Calculated properties

Compound & Symmetry & Method & Remark & Result \\
\hline
Ga$_{3}$PdCa & Cmcm & DFT (r2SCAN) & - & nearest-neighbour Pd–Ga distance 2.45 Å; nearest-neighbour Ca–Ga distance 3.08 Å \\
SnNi$_{9}$Cr$_{2}$ & P4/mmm & DFT (r2SCAN) & - & imaginary part of the dielectric constant due to interband transitions at 0.5 eV 93; imaginary part of the dielectric constant due to interband transitions at 0.75 eV 53; imaginary part of the dielectric constant due to interband transitions at 1 eV 54; imaginary part of the dielectric constant due to interband transitions at 1.25 eV 45; imaginary part of the dielectric constant due to interband transitions at 1.5 eV 44; imaginary part of the dielectric constant due to interband transitions at 2 eV 28 \\
CsCoNp2S4 & Cmcm & DFT (r2SCAN) & - & Co-projected spin moment magnitude from a calculation with spin-orbit coupling 1.81 μB; Np-projected spin moment magnitude from a calculation with spin-orbit coupling 3.46 μB \\
Ga$_{2}$Ni$_{3}$Ca & P6/mmm & DFT (r2SCAN) & - & nearest-neighbour Ni–Ga distance 2.41 Å; nearest-neighbour Ca–Ga distance 3.01 Å \\
TlLi$_{2}$IO$_{6}$ & R3 & r²SCAN shifted to the HSE06 gap & - & ordinary refractive index at 589 nm 2.16; real part of the refractive index for E ∥ c at 589 nm 2.18 \\
Bi$_{2}$Ca$_{3}$Sb & P6$_{3}$/mcm & r²SCAN+rVV10 & - & avg. Bader charge (Ca) 1.40 e; avg. Bader charge (Bi) -1.38 e; avg. Bader charge (Sb) -1.46 e \\
ThAgCsTe$_{3}$ & Cmcm & r²SCAN+rVV10 & - & calculated band gap E$_{g}$ 1.61 eV \\
CaZrRh & P4/nmm & DFT (r2SCAN) & - & unscreened Drude plasma frequency ħω_p 3.04 eV; minimum Drude plasma frequency over polarization directions 1.69 eV; lowest plasmon energy ħω_pl 11.77 eV; LSPR quality factor −ε′/ε″ (λ = 633 nm) 0.15; solar absorptivity of the opaque material 50 %; daylight transmission at 10 nm thickness 39 % \\
Cu$_{3}$Er$_{2}$CsS$_{5}$ & Cmcm & DFT (r2SCAN) & - & hole mass parallel to the c-axis 0.85 mₑ; effective mass of holes in the a direction 1.9 mₑ; b-axis hole effective mass 7.1 mₑ \\
PtPd$_{3}$Sr$_{2}$As$_{4}$ & P$\bar{4}$m2 & DFT (r2SCAN) & - & per-atom electron population of the occupied As(4p) states 3.8; centre of gravity of the occupied As 4p states with respect to the Fermi energy -3.71 eV \\
YRuGa & Pnma & DFT (r2SCAN) & metallic, and in good metals electrons carry most of the heat & B/G ratio 3.11; longitudinal elastic wave velocity (v$_{l}$) 4.66 km s⁻¹; v$_{t}$ 2.21 km s⁻¹; average acoustic velocity 2.49 km s⁻¹; θ$_{D}$ 278 K; amorphous limit of the lattice thermal conductivity 0.71 W/m-K \\
Bi$_{2}$SnY & P4/mmm & r²SCAN+rVV10 & - & reflection dip wavelength λ$_{dip}$ 460 nm; dip reflectivity R$_{dip}$ 54 % \\
BiBa$_{2}$RbO$_{5}$ & Immm & hybrid DFT (HSE06) & - & calculated E$_{g}$ (direct) 2.96 eV; bandgap calculated with spin–orbit coupling (SOC) 2.93 eV; calculated smallest direct gap including spin–orbit coupling (SOC) 2.99 eV \\
AlTaSc & P4/nmm & DFT (r2SCAN) & - & imaginary part of the dielectric constant due to interband transitions at 3 eV 12; imaginary part of the dielectric constant due to interband transitions at 5 eV 7.0 \\
CsEuZnTe3 & Cmcm & r²SCAN+rVV10 & - & centre of gravity of the occupied Zn 3d states with respect to the Fermi energy -6.62 eV; per-atom electron population of the occupied Te(5s) states 1.8; centre of gravity of the occupied Te 5s states with respect to the Fermi energy -10.25 eV; per-atom electron population of the occupied Te(5p) states 4.7; centre of gravity of the occupied Te 5p states with respect to the Fermi energy -1.51 eV \\
Sr3Sc2In9 & Immm & DFT (r2SCAN) & - & σ$_{abs}$/V for a small spherical nanoparticle in water at λ = 400–700 nm 14 μm²/μm³; σ$_{abs}$/V for a small spherical nanoparticle in water at λ = 700–1350 nm 4.8 μm²/μm³ \\